First-principles data

clean (100) facet of the cubic polymorph of TaN (distorted structure), surface Ta atom (bonded to 5 N, and to Ru of the adsorbate; level with the adsorbate-free surface's top heavy atom) beside intact adsorbed Ru(EtCp)2, coverage 0.65 per nm²; r²SCAN+rVV10 (remark: the thin slab distorts; the surface is metastable, as it has a lower form; a lower magnetic state wasn't used; partly dissociated, with a bond stretched by over 18%; a bond of the surface opens); length of the shortest tantalum–nitrogen bond 2.15 angstrom; longest Ta-N bond distance 2.76 angstrom; Ta–Ru(ads) bond length 2.28 angstrom